Crystal & Space group & Theory & m_e* [m0] \\
\hline
trigonal GeSiN2 & P3m1 & LDA & 0.50 \\